Simulation summary

* the reaction CHCCCHCO* → CHCCCHC* + O* on Ir(100): rev-vdW-DF2 dTS(C-O), breaking bond 2.02 Å, imaginary frequency of the transition state (magnitude, rigid slab) 328 cm⁻¹, net Bader charge of the adsorbate at the transition state -1.23 e, ZPE correction to the forward barrier -0.06 eV